Task: estimate the PBEsol on HSE06 geometries result for the Ta$_\text{Zr}$–Si$_\text{Zr}$ complex in monoclinic ZrO$_{2}$ (P2$_{1}$/c) (charge 0, spin 1/2, about C1 symmetry, nucleus: Ta with 7 O at 1.95 to 2.27 Å, part of the defect, 3.74 Å from the atom with the most spin) (remark: transition-metal guests' couplings missed their lab check; this charge is never the stable one; the PAW potential made test molecules' isotropic parts too large; the isotropic part lacks core polarization).
Answer: isotropic ¹⁸¹Ta hyperfine coupling a -9.08 MHz